hexagonal O8Ti3Zn2 (No. 186) / HSE06 / formation energy: -2.66 eV per atom